First-principles data

r²SCAN+rVV10 run on Ru (0001), bare, tetrakis(dimethylamido)hafnium adsorbed on a full inhibitor layer of CF3C2H4SH (bound by CF3C2H4SH → C3H4SF3* + ½ H2; 5.7 per nm²), less one molecule per cell,, 1.57 nm² supercell (remark: not checked against measurements; the reference layer relaxed to a lower form) finished: molecular adsorption energy (negative if bound) = -0.57 eV
optB88-vdW//r²SCAN+rVV10 run on pristine TiN(100), MoO2Cl2 adsorbed on a full inhibitor layer of butanethiol (bound by BuSH → C4H9S* + ½ H2; 5.6 per nm²), 1.78 nm² supercell (remark: not checked against measurements; the reference layer relaxed to a lower form) finished: molecular adsorption energy (negative if bound) = -0.45 eV
HSE06-D3(BJ)//r²SCAN+rVV10 run on Cl-terminated α-cristobalite SiO2(101) (4.9 Cl/nm²), RuO4 adsorbed, 1.63 nm² supercell (remark: not checked against measurements) finished: molecular adsorption energy (negative if bound) = -0.43 eV
optB88-vdW//r²SCAN+rVV10 run on 0.50 ML O/W(110) in the (2×1) phase (3-fold hollow sites), tetrakis(dimethylamido)hafnium adsorbed on a full inhibitor layer of (dimethylamino)trimethylsilane (bound by SiMe3(NMe2) → SiC3H9* + C2H6N*; 1.2 per nm²), 1.70 nm² supercell (remark: not checked against measurements) finished: molecular adsorption energy (negative if bound) = -1.08 eV
r²SCAN+rVV10 run on a-HfO2 with a surface OH coverage of 6.7 per nm², (cyclopentadienyl)tris(dimethylamido)hafnium adsorbed on a full inhibitor layer of 1-hexyne (bound by BuCCH + OH* → C6H9* + H2O; 5.0 per nm²), 1.19 nm² supercell (remark: not checked against measurements; one patch of a glass that a learned potential made) finished: molecular adsorption energy (negative if bound) = -0.82 eV
optB88-vdW//r²SCAN+rVV10 run on Cu(100), with half a layer of Cl in fourfold hollows (c(2×2)), RuO4 adsorbed, 1.01 nm² cell (remark: not checked against measurements) finished: molecular adsorption energy (negative if bound) = -0.37 eV
ωB97M-V//r²SCAN+rVV10 run on amorphous Si3N4 with 4.3 NH2 and 4.3 NH per nm², bis(ethylcyclopentadienyl)ruthenium adsorbed on a full inhibitor layer of pinacolborane (bound by HBpin + H* → BC6H12O2* + H2; 1.7 per nm²), less one molecule per cell,, 1.16 nm² cell (remark: not checked against measurements; one patch of a glass that a learned potential made; the slab has a lower form) finished: molecular adsorption energy (negative if bound) = -1.30 eV